Calculated properties

formula & system & theory & remark & smallest-magnitude principal value of the ²⁹Si hyperfine tensor [MHz] & intermediate-magnitude principal value of the ²⁹Si hyperfine tensor [MHz] & largest-magnitude principal value of the ²⁹Si hyperfine tensor [MHz] \\
\hline
diamond cubic elemental silicon & complex formed by a substitutional boron atom and iron in an interstitial position (B_Si–Fe_i), charge +1, spin 2, about Cs symmetry, nucleus: Si with 1 B at 2.17 Å, 3 Si at 2.37 to 2.47 Å and 1 Fe at 2.54 Å, 2.54 Å from the atom with the most spin, mean of 2 alike & hybrid DFT (HSE06) & the isotropic part lacks core polarization & -2.63 & -2.78 & -9.29 \\